compound & space group & theory & remark & ΔE$_{mix}$ vs. C2 HfTiGe$_2$Si$_2$ and C2 ZrTiGe$_2$Si$_2$ [meV per atom] \\
\hline
monoclinic ordered Hf$_{0.25}$Zr$_{0.25}$Ti$_{0.5}$GeSi & C2 & LAK & doubtful: it includes the strain energy of another functional's geometry & 0.087 \\